Calculated properties

crystal; space group; system; theory; remark; result
LaFe2PN; Cmcm; (100)-oriented surface, 7.5 Å thin film; SOGGA; doubtful: it includes the strain energy of another functional's geometry; E_surf 2.05 J/m²
Hf2ZrSn2S10; Cm; nanosheet, 1 monolayer; r²SCAN+D3(BJ); -; electron affinity 5.72 eV
WMn2Al; Fm-3m; (110)-oriented surface, 8.3 Å thin film; DFT (r2SCAN); -; calculated energy gap 0.00 eV
AcZn2VN4; I-42m; (100) surface, 5.3 Å film; hybrid DFT (HSE06); -; calculated minimum direct band gap 1.365 eV
YSc5P6; C2/m; (010)-oriented surface, 5.6 Å thin film; DFT (PBEsol); -; N(E) within ~0.2 eV of E_F 0.494 states/eV per atom
aluminum trichloride (AlCl3); R-3; nanosheet, 1 monolayer; r²SCAN+rVV10; -; energy of cleavage 0.19 J/m²
CaAgGa4; C2/m; (110) surface, 15.3 Å film; TM; -; calculated energy gap 0.00 eV
Cs2TeI4; I4/mmm; (101)-oriented surface, 19.3 Å thin film; hybrid DFT (HSE06); -; "average nearest-neighbor distance 3.253 angstrom; geometric slab thickness excluding atomic radii 16.60 angstrom; min. internuclear distance 2.950 angstrom"